At the r2SCAN+rVV10 level, MoO2Cl2 adsorbed on m-HfO2(-111) with surface chlorine in both bridging (6.9 nm⁻²) and terminal (2.3 nm⁻²) positions (slab cell with a surface area of 1.31 nm²) (remark: includes the strain of a crowded layer) shows a nearest-neighbour distance from the molecule's Mo to surface Cl of 3.36 Å and a Bader net charge of the adsorbate of -0.01 e.